Computed values

| formula | space group | system | functional | remark | result |
|---|---|---|---|---|---|
| Zr₃Se₂S₄ | P1̄, No. 2 | 2D sheet, 1 monolayer | r2SCAN+D3(BJ) | - | mean NN distance 2.592 Å; out-of-plane distance between the outermost atoms 3.220 Å; lattice parameter a 6.436 Å; length of lattice vector b 11.14 Å |
| TiGeSi(110) | F222, No. 22 | film thickness 6.3 Å | DFT-PBEsol | - | mean NN distance 2.456 Å; slab thickness between the outermost nuclei 5.938 Å; smallest interatomic separation 2.407 Å |
| Al₆C₃SeS₂ | - | (101̄0) thin film, ~10 Å slab cut parallel to {11-20} of the hexagonal parent structure, with In occupying the outermost Al sites | DFT-PBEsol | - | mean NN distance 2.048 Å; out-of-plane distance between the outermost atoms 9.294 Å; distance from a substituent to the closest unsubstituted atom of the slab 2.043 Å |
| CoB | Pnma | (001) surface, 3.9 Å film | DFT (LDA) | - | mean NN distance 1.845 Å; slab thickness between the outermost nuclei 2.629 Å; smallest interatomic separation 1.726 Å |
| ScCuS2 | P3m1 | (11-20) surface, 3.7 Å film | DFT-PBEsol | - | mean NN distance 2.271 Å; slab thickness between the outermost nuclei 2.409 Å; smallest interatomic separation 2.218 Å |
| HfMoSi(001) | Pnma, No. 62 | film thickness 16.4 Å | DFT-PBE | - | mean NN distance 2.586 Å; slab thickness between the outermost nuclei 14.74 Å; smallest interatomic separation 2.489 Å |
| CuAl2-type iron hemiboride(101) | - | film thickness 6.4 Å | DFT-PBEsol | - | mean NN distance 2.056 Å; slab thickness between the outermost nuclei 5.246 Å; smallest interatomic separation 1.968 Å |
| ZrSiC₂(112̄0) | R3m, No. 160 | film thickness 9.9 Å | DFT-r2SCAN | - | mean NN distance 1.934 Å; slab thickness between the outermost nuclei 8.689 Å; smallest interatomic separation 1.811 Å |
| FeCo₃ | - | (001) thin film, slab thickness ca. 8 Å, Miller indices {111} in the underlying cubic lattice, Cu substitution at the outermost Fe positions | DFT-PBEsol | - | mean NN distance 2.388 Å; out-of-plane distance between the outermost atoms 6.154 Å; distance from a substituent to the closest unsubstituted atom of the slab 2.465 Å |
| Ga₄AlN₃P₂(112̄0) | R3m, No. 160 | film thickness 3.4 Å | DFT-PBEsol | - | mean NN distance 1.958 Å; slab thickness between the outermost nuclei 2.879 Å; smallest interatomic separation 1.781 Å |
| Ba₂AgSb(110) | Fm3̄m, No. 225 | film thickness 11.8 Å | DFT-PBE | - | mean NN distance 3.526 Å; slab thickness between the outermost nuclei 8.761 Å; smallest interatomic separation 3.477 Å |
| TaWN₂(112̄0) | P3m1, No. 156 | film thickness 7.6 Å | DFT-PBEsol | doubtful: the cells may differ in a second way, such as a distortion that only some of them made, so their differences needn't come from the stated change | mean NN distance 1.992 Å; smallest interatomic separation 1.928 Å |
| delta-tungsten mononitride(112̄0) | - | film thickness 10.0 Å | DFT-r2SCAN | - | mean NN distance 2.148 Å; slab thickness between the outermost nuclei 8.441 Å; smallest interatomic separation 2.100 Å |
| SrCuSb(112̄0) | P6₃/mmc, No. 194 | film thickness 6.7 Å | DFT-PBEsol | - | mean NN distance 2.735 Å; slab thickness between the outermost nuclei 4.774 Å; smallest interatomic separation 2.480 Å |
| LaPt₂Si₂(110) | P4/nmm, No. 129 | film thickness 6.4 Å | DFT-r2SCAN | - | mean NN distance 2.563 Å; slab thickness between the outermost nuclei 4.395 Å; smallest interatomic separation 2.376 Å |
| chalcostibite copper antimony disulphide(100) | - | film thickness 15.0 Å | DFT-r2SCAN | - | mean NN distance 2.335 Å; slab thickness between the outermost nuclei 13.95 Å; smallest interatomic separation 2.179 Å |